First-principles data

Formula & Symmetry & Case & Theory & Remark & Substitution energy [eV] \\
\hline
MgCd4Te5 & R3m & S substituting for Te (site 5 of 5), 1 in 20 & MACE-MPA-0 (machine-learned potential) & - & -0.33 \\
FPb3Sr5 & Fmmm, orthorhombic & Sb substitutional on Pb (9-fold site), 1 in 12 & PET-OMAD-S (machine-learned potential) & - & -1.23 \\
B2Cu5Pd5 & F-43m, cubic & C substitutional on B, 1 in 4 & DFT (PBEsol) & - & 2.14 \\
Al3AsPSb & P3m1, trigonal & S substitutional on As (site 1 of 2), 1 in 8 & DFT (PBEsol) & - & -0.05 \\
dinickel germanide & P6_3/mmc, hexagonal & Ga substitutional on Ge, 1 in 12 & PET-OMat-S (machine-learned potential) & - & -0.22 \\
Ga3BP4 & P-4m2 & Hg substituting for Ga (site 2 of 2), 1 in 12 & PBEsol+D3(BJ) & doubtful: it includes the strain energy of another functional's geometry & 1.55 \\
ilmenite magnesium metatitanate & - & Ir substitutional on Ti, 1 in 8 & DFT (r2SCAN) & doubtful & 8.65 \\
Co2ZrSi2 & I4/mmm & Ge substituting for Si, 1 in 10 & OFR2 & doubtful: it includes the strain energy of another functional's geometry & 0.77 \\
stannite CZGS & I-42m, tetragonal & Ca substitutional on Cu, 1 in 10 & r2SCAN+rVV10 & - & -1.50 \\
MgIrGe & P-62m & In substituting for Ge (next to 3 Ir and 6 Mg), 1 in 9 & DFT (r2SCAN) & - & 1.14 \\
HgIn4SeTe2 & P2/m, monoclinic & Sb substitutional on Hg, 1 in 4 & DFT (r2SCAN) & - & -0.18 \\
Cd7MgTe8 & I-42m, tetragonal & In substitutional on Cd (site 3 of 3), 1 in 14 & hybrid DFT (HSE06) & doubtful: it includes the strain energy of another functional's geometry & 1.19 \\
Cu4ZnAl3 & Pmma & In substituting for Al (site 1 of 3), 1 in 12 & DFT (r2SCAN) & doubtful & 0.97 \\
RhSbTh & F-43m, cubic & Se substitutional on Sb, 1 in 8 & hybrid DFT (HSE06) & doubtful: it includes the strain energy of another functional's geometry & 0.61 \\
Al2BaLaO6 & Fm-3m, cubic & Sc substitutional on La, 1 in 4 & DFT (r2SCAN) & - & 2.09 \\
L12 NbRu3 & Pm-3m, cubic & W substitutional on Nb, 1 in 8 & DFT (PBEsol) & - & 0.35 \\
Co3Ta & P6_3/mmc, hexagonal & Ni substitutional on Co, 1 in 18 & hybrid DFT (HSE06) & doubtful: it includes the strain energy of another functional's geometry & -0.67 \\
Al2FeIr2PdTi2 & P-4m2, tetragonal & Ag substitutional on Ir (8-fold site), 1 in 8 & DFT (PBEsol) & - & 2.40 \\
Sc2Zn3In3 & Pmmm & Lu substituting for Sc, 1 in 8 & DFT (PBEsol) & - & 0.14 \\
As4Ba2In2Sr & P-1, triclinic & Sb substitutional on As (3-fold site), 1 in 16 & PET-MAD-S 1.6 (machine-learned potential) & - & 0.33 \\
MgCd6Te7 & Cm & Sb substituting for Cd (site 3 of 3), 1 in 12 & PBEsol+D3(BJ) & doubtful: it includes the strain energy of another functional's geometry & 2.04 \\
Cl4Li2Mg & Cmmm, orthorhombic & Zn substitutional on Mg, 1 in 4 & BEEF-vdW & doubtful: it includes the strain energy of another functional's geometry & 2.49 \\
Ti3Al & P63/mmc & Zn substituting for Ti, 1 in 18 & PET-OMat-S (machine-learned potential) & - & 0.09 \\
B11 AuTi & P4/nmm, tetragonal & Na substitutional on Ti, 1 in 16 & optB88-vdW & doubtful: it includes the strain energy of another functional's geometry & 2.34 \\
1T-platinum diselenide & - & Rh substitutional on Pt, 1 in 9 & r2SCAN-L & doubtful: it includes the strain energy of another functional's geometry & -0.18 \\
LaMg8Zn4 & I4/mmm, tetragonal & Al substitutional on Zn (site 1 of 2), 1 in 16 & SevenNet-0 (machine-learned potential) & - & 0.06 \\
y-YDS & - & W substitutional on Y, 1 in 8 & hybrid DFT (HSE06) & - & 8.05 \\
Ag4O4STe & P2_13, cubic & Se substitutional on S, 1 in 4 & r2SCAN+rVV10 & - & 3.33 \\
Fe2GePY & I4mm, tetragonal & S substitutional on P, 1 in 5 & DFT-LDA & doubtful: it includes the strain energy of another functional's geometry & 0.10 \\
tetradymite-type Sb2SeTe2 & R-3m, rhombohedral & S substitutional on Se, 1 in 13 & rVV10 & - & -0.14 \\
Y4C2Te & P21/m & I substituting for Te, 1 in 4 & DFT (PBEsol) & - & 0.88 \\
AlV5 & C2/m, monoclinic & Ta substitutional on vanadium (site 2 of 3), 1 in 20 & DFT (PBEsol) & - & 0.29 \\